Computed values

crystal & symmetry & case & functional & remark & result \\
\hline
amorphous indium-gallium oxide (3:1 In:Ga) & - & O atom (of a hydroxyl; neighbours In at 2.15 Å (which has 6 O), In at 2.19 Å (5 O); H at 0.972 Å; 0.97 Å from the defect) at interstitial H (charge -1; as a hydroxyl; nearest metals In at 2.6 Å, In at 2.6 Å, In at 3.2 Å, Ga at 3.2 Å and In at 3.3 Å) & r²SCAN & not checked against measurements; a learned potential made the glass; it may ionize in a larger cell; metals trap two of the electrons, and in HSE06 such forms are almost never as stable as charge +1; without the cell's charged background, about 0.2 eV higher per unit of positive charge; with the core hole its sign may differ & initial-state O 1s core-level binding energy shift relative to the O average in the defect-free film 0.34 eV; initial-state oxygen 1s core-electron binding energy minus that of the same atom without the defect 0.00 eV \\
bare C54-TiSi2(001) & - & intact adsorbed RuCp2, coverage 0.64 per nm² & r²SCAN on r²SCAN+rVV10 geometries & the thin slab distorts; the surface is metastable, as it has a lower form; partly dissociated, with a bond stretched by over 18% & Φ (with adsorbate) 3.53 eV \\
interstitial O at the coincidence interface of tetragonal MoSi2(110) with Ti(0001) & - & one solute atom per 0.71 nm², matched at 4:9 surface cells, rotated by 0.1°, Ti strained by 2.8% and 2.5% & RPBE & the same calculation in r2SCAN missed its lab check; an idealized interface, with no sites tried inside the Ti; the conductor would break within itself first & Rice-Wang change in work of separation per solute atom, solute on the Ti fracture surface (negative if embrittling) -1.58 eV \\
indium at the coincidence-lattice interface of copper (111) with the titanium-terminated (111) face of TiN & - & area per solute 0.66 nm², supercell with 4:3 surface cells, rotation angle 30°, in-plane strains in TiN of -2.4% and -2.4% & r²SCAN & not checked against measurements; an idealized interface, with no sites tried inside the TiN; the conductor would break within itself first & ΔE_seg (free surface) for a solute moving from a bulk Cu substitutional site onto the Cu fracture surface, negative if bound -1.24 eV \\
O ingress at the Si-terminated (112) face of MoSi2 (tetragonal) & - & 1.2 O nm⁻², initial state: lowest-energy site ≤ 2.15 Å deep, final state: lowest-energy site 2.15–4.3 Å deep & RPBE + harmonic transition-state theory on rescaled rev-vdW-DF2 geometries and vibrations & not checked against measurements & base-10 logarithm of the rate constant in s⁻¹ at 200 °C 0.7; base-10 logarithm of the rate constant in s⁻¹ at 300 °C 2.8; base-10 logarithm of the rate constant in s⁻¹ at 400 °C 4.3 \\
loss of one H atom from adsorbed SiHBr2 to the surface, forming SiBr2* and H*, on Si-terminated WSi2(112) in the tetragonal phase & - & - & r²SCAN+rVV10//rev-vdW-DF2 & the same calculation in rev-vdW-DF2 missed its lab check & Ea from the adsorbed reactant 0.59 eV \\
perovskite SrTiO3 with 1 Ti replaced by Zr in a supercell of 4 formula units & - & -2% biaxially strained (001) layer, P4 symmetry, pseudocubic setting with a ≤ b, single domain, fixed cell at 0 K & r²SCAN+rVV10 with PBEsol's Born charges and ε∞ & this method missed its lab check; for one orientation of the dopants; the cell is polar, so this may be a frozen ferroelectric's response; omits the quantum motion that keeps real SrTiO3 non-polar & secant permittivity along the film normal between ±1 MV/cm 40.9; induced polarization along the film normal at E = 1 MV/cm (stiffer bias polarity) 3.40 μC cm⁻²; stored energy density at an out-of-plane field of 1 MV/cm in the stiffer direction 1.68 J/cm³ \\
SiH2Cl2 on the mixed cobalt/silicon-terminated CoSi (100) surface & - & - & optB88-vdW//rev-vdW-DF2 & the same calculation in rev-vdW-DF2 missed its lab check; some starts fell apart, so it may be short-lived & adsorption energy ΔE_ads (exothermic negative) -1.60 eV; formation energy referenced to gas-phase HCl, SiH4 and H2 -3.25 eV \\
amorphous In-Zn oxide (In:Zn = 2:1) & - & In atom (bonded to 6 O at 2.12 to 2.39 Å), defect-free, quenched sample 1 & r²SCAN & such values missed their lab check, which had only other elements; a learned potential made the glass & ¹¹⁵In NMR quadrupolar coupling parameter C_Q -166 MHz; EFG tensor asymmetry 0.76 \\
amorphous Si3N4, surface groups: 4.3 NH2/nm² + 4.3 NH/nm² & - & reaction N-H* + Hf(MeCp)2Me(OMe) → N-Hf(MeCp)2Me* + MeOH (Hf(MeCp)2Me(OMe) = methoxo(methyl)bis(methylcyclopentadienyl)hafnium) at a full inhibitor layer of acetic acid (bound by AcOH + NH2* → C2H3O2* + NH3; 4.3 per nm²), 1.16 nm² periodic slab, gas held at 10 Pa & transition-state theory on rev-vdW-DF2//r²SCAN+rVV10 & not checked against measurements; a spectator ligand has slipped on or left its metal; its edge-sharing tetrahedra may be unusually reactive; one patch of a glass that a learned potential made; the slab has a lower form; with estimated vibrations & activation energy of the reaction from the adsorbed state, from the local Arrhenius slope at 250 °C 2.45 eV; log10 of the surface reaction rate constant relative to the adsorbed state, k in s⁻¹, T = 250 °C -13.7; base-10 logarithm of the reverse rate coefficient in s⁻¹ at 250 °C 10.4; log10 of the fraction of impinging molecules that react at 250 °C -26.4 \\
isolated Pt adatom on H-covered Ru(0001) (1 ML H, fcc sites) & - & - & RPBE & the same calculation in r2SCAN+rVV10 missed its lab check on barriers; the adatom is metastable, as it's lower once it enters or rearranges the surface & adatom migration barrier for hopping in the most favourable direction 0.009 eV \\
amorphous InGaZnO4 & - & O atom (bonded to 3 Ga; 2.75 Å from the defect) at interstitial H (charge -1; as a hydroxyl; nearest metals Zn at 2.1 Å, Ga at 2.4 Å, In at 2.5 Å, Zn at 2.6 Å and Zn at 2.7 Å) & r²SCAN & such values missed their lab check; a learned potential made the glass; metals trap two of the electrons, and in HSE06 such forms are almost never as stable as charge +1; includes a lasting rearrangement of the glass & ¹⁷O NMR quadrupolar coupling parameter C_Q 4.44 MHz; EFG tensor asymmetry 0.27 \\
1,2,4-triazole adsorbed on amorphous SiO2 with 4.1 F per nm² & - & coverage 0.69 × 10¹⁴ cm⁻², molecular state & HSE06-D3//r²SCAN+rVV10 & not checked against measurements; one small patch, and a learned potential made the glass; the surface is metastable, as it has a lower form & adsorbate binding energy Eb (more negative = stronger binding) -0.62 eV \\
reaction Rh(acac)(cod)* → Rh(CH3C(O)CHC(CH2)O)(cod)* + H* on Rh(111) precovered with 10.2 Si per nm² & - & 1.57 nm² cell, acac: acetylacetonate, cod: 1,5-cyclooctadiene & optB88-vdW//rev-vdW-DF2 & the same calculation in rev-vdW-DF2 missed its lab check on clean surfaces' barriers; the barrier may be far too high, as the path may not begin at the reactant's lowest pose; only an estimate, as no saddle converged; it binds differently on the clean surface & coverage-induced shift of the transition-state energy from its clean-surface value, both relative to the gas phase -0.15 eV \\
amorphous Ga2O3 & - & Ga atom (bonded to 4 O; 3.29 Å from the defect) at interstitial H (charge -1; as a hydroxyl; nearest metals Ga at 2.2 Å, Ga at 2.7 Å, Ga at 3.0 Å, Ga at 3.2 Å and Ga at 3.3 Å) & HSE06 on r²SCAN geometries & such values missed their lab check; a learned potential made the glass; metals trap two of the electrons, and in HSE06 such forms are almost never as stable as charge +1; includes a lasting rearrangement of the glass & ⁷¹Ga quadrupole coupling constant (C_Q) -15.0 MHz \\
clean Si(001)-2×1 & - & band of the Si-H stretch of SiH bonded to three Si (one mode per cell) at the reacting site after the step SiH4(g) → SiH3* + H* (at neighbouring atoms of two dimers in one row (bare Si and bare Ge)), 2.4 nm² cell & r²SCAN+rVV10 & not checked against measurements; this method's intensities are noisy on Si and Ge, and weak ones by twofold or more; the product may have lower forms & IR intensity per cell with the field normal to the surface 8.8 km/mol \\
amorphous In-Ga-Zn oxide (In:Ga:Zn = 10:1:1) & - & O atom (bonded to 3 In and 1 Zn; 3.30 Å from the defect) at an O vacancy holding two H (charge +2; as one H on metal and a hydroxyl; the missing O was bonded to 4 In; nearest metals In at 2.1 Å, In at 2.2 Å, In at 2.3 Å, In at 2.3 Å and In at 3.4 Å) & r²SCAN & not checked against measurements; a learned potential made the glass; without the cell's charged background, about 0.2 eV higher per unit of positive charge; with the core hole its sign may differ & initial-state O 1s core-level binding energy shift relative to the O average in the defect-free film 0.14 eV; initial-state oxygen 1s core-electron binding energy minus that of the same atom without the defect 0.04 eV \\
BuSH adsorbed on bare W(110) & - & coverage 0.88 × 10¹⁴ cm⁻², molecular state & r²SCAN+rVV10 & at best metastable, as a reacted form is lower in r2SCAN+rVV10 & shortest bond length between an S atom of the adsorbate and an W atom of the surface 2.42 Å; maximum change in S–C bond length upon adsorption 0.031 Å; maximum change in S–H bond length upon adsorption 0.020 Å \\
Si_2O≡Si dangling bond near the interface in Si(001)/SiO2/HfO2 & - & distance from interface 1 0.6 Å, within Si, upper (001) face adjoining SiO2 & HSE & one site in one model; one charge is only metastable; this method failed its lab check & energy of the 0/-1 charge transition level above the valence-band maximum of silicon 1.35 eV; distance of the (0/-1) trap level below EC of Si -0.23 eV; 0/-1 CTL referenced to the VBM of amorphous SiO2 5.31 eV; EC − Et (0/-1, a-SiO2) 2.16 eV; 0/-1 CTL referenced to the VBM of amorphous HfO2 4.55 eV; EC − Et (0/-1, a-HfO2) 1.00 eV \\
antipolar Pbca ZrO2 (011) slab in vacuum (3 cation layers) & - & orientation given in the axes of a 10.1 × 5.3 × 5.1 Å cell, both faces clean & r²SCAN+rVV10 & not checked against measurements; the film left that phase as it relaxed, and what it became depends on the search & half the slab's total excess 2D stress along the 7.32 Å lattice vector (tensile positive) 2.97 N/m; surface excess stress per side of the slab, at right angles to the 7.32 Å cell axis (negative if compressive) 1.66 N/m; absolute off-diagonal in-plane component of the excess stress tensor per face, with one axis along the 7.32 Å cell edge 0.02 N/m \\
tetragonal Sn7Ir5 & I4mm & r²SCAN geometry & PBEsol + Boltzmann transport with a constant mean free path & the same calculation in r2SCAN missed its lab check & ordinary RH at 295 K (H ∥ a, low-field limit, negative if electron-like) 11.1 ×10⁻¹⁰ m³/C; ordinary Hall resistivity per unit field ρH/B at 295 K for weak B along c (negative for electron-like conduction) 9.52 ×10⁻¹⁰ m³/C; ordinary ⟨RH⟩ (295 K, B → 0, orientation average) 10.6 ×10⁻¹⁰ m³/C \\
amorphous gallium-zinc oxide (1:2 Ga:Zn) & - & O atom (bonded to 1 Ga and 3 Zn; to 1 Ga and 2 Zn without the defect; 3.02 Å from the defect) at an O vacancy (charge 0; the missing O was bonded to 4 Zn; nearest metals Zn at 1.5 Å, Zn at 1.5 Å, Zn at 1.8 Å, Ga at 2.9 Å and Zn at 3.0 Å) & r²SCAN & such values missed their lab check; a learned potential made the glass & ¹⁷O NMR quadrupolar coupling parameter C_Q 2.11 MHz; EFG tensor asymmetry 0.49 \\
Si on Al's site in a stack of amorphous Al2O3 between Ru(0001) electrodes & - & 2.4 Å from the outermost electrode layer at interface 1, site with 3 O + 2 Ru nearest neighbours, areal density 10.5×10¹³ cm⁻² & r²SCAN & one site in one model & number of electrons the electrode gains from the defect, from Bader analysis -0.24; distance from the Si atom to its nearest bonded neighbour, O 1.68 Å; qB(Si), the net Bader charge 2.12 e \\
Ca2Pd2Cd & Immm & r2SCAN structure, axes a < b < c & r²SCAN & - & ballistic-limit conductance per cross-sectional area, current crossing the (111) plane 0.578 ×10¹⁵ S/m² \\
interstitial hydrogen near the interfaces of Si3N4 with the two polar faces of Al0.25Ga0.75N & - & 5.0 Å into the amorphous Si3N4 from interface 1, the metal face, (0001), of Al0.25Ga0.75N against Si3N4, bonded to 1 N at charge +1, bonded to 1 Si at charge -1 & HSE & one site in one model; its depth differs with its charge; this method missed its lab check; includes rebonding & mass-weighted displacement ΔQ between charge states +1 and -1 5.4 amu^½ Å \\
cubic yttrium oxide & - & Vac_O, charge +1, spin 1/2, about C1 symmetry, nucleus: Y with 5 O at 2.18 to 2.30 Å, 4.25 Å from the atom with the most spin & r²SCAN on HSE06 geometries & - & site spin magnetisation (Voronoi-cell integration) 0.200 electrons \\
zincite (zinc oxide) & - & La_Zn, in the q = +1 charge state & r²SCAN + T-matrix & not checked against measurements; the defect's scattering is probably a little low; a weak resonance can come from the cell's size & phonon-scattering resonance frequency f_res 1.6 THz \\
IrOCp adsorbed on Ir(211) & - & - & optB88-vdW//rev-vdW-DF2 & the same calculation in rev-vdW-DF2 missed its lab check; some starts fell apart, so it may be short-lived & formation energy relative to Ir(s), CH4(g), H2O(g) and H2(g) 4.43 eV \\
α-alumina & R-3c & P_O, charge 0, spin 1/2, about C2 symmetry, nucleus: Al with 5 O at 1.79 to 2.14 Å and 1 P at 2.24 Å, 2.24 Å from the atom with the most spin, mean of 2 alike & DD-PBE0 on HSE06 geometries & the isotropic part lacks core polarization & ²⁷Al isotropic hyperfine coupling constant 59.3 MHz; axial part b of the aluminum-27 hyperfine interaction (A∥ = A_iso + 2b) 6.53 MHz \\
amorphous HfO2 film with TiN(001) top and bottom electrodes and 5.2 × 10¹⁴ cm⁻² of extra oxygen & - & O atom (bonded to 2 Hf at 1.95 to 1.96 Å with an angle of 141°; 4.5 Å into the amorphous HfO2 from the electrode's outer plane) in a stack & PBEsol ΔSCF on r²SCAN geometries & atoms' shifts narrowly missed their lab check; one small model of the interface; the stack has a lower, rebuilt form; the shift's zero is unsure by a few tenths of an eV & O 1s CLS vs. mean BE in a-HfO2 at 3–5.5 Å from the metal -0.60 eV; initial-state contribution to the O 1s core-level shift relative to the mean line in the amorphous HfO2 at 3 to 5.5 Å from the metal -0.52 eV; final-state screening component of the O 1s XPS shift relative to the mean line 3–5.5 Å into the amorphous HfO2 from the metal -0.08 eV \\
amorphous indium-gallium oxide (1:5 In:Ga) & - & O atom (bonded to 1 In and 2 Ga; 3.92 Å from the defect) at an O vacancy holding one H (charge +1; as H on metal; the missing O was bonded to 1 In and 3 Ga; nearest metals Ga at 2.0 Å, In at 2.3 Å, Ga at 2.4 Å, Ga at 2.9 Å and In at 3.6 Å) & LAK on r²SCAN geometries & such values missed their lab check; a learned potential made the glass & ¹⁷O NMR quadrupolar coupling parameter C_Q 6.11 MHz \\
C in place of one N atom 2.4 Å below the N-terminated ε-TaN(10-11) surface & - & - & rev-vdW-DF2 & this method missed its lab check on pure metals & substitution energy (C taken from gaseous CH4 minus 2 H2, N returned to gaseous NH3 minus 3/2 H2) 1.76 eV \\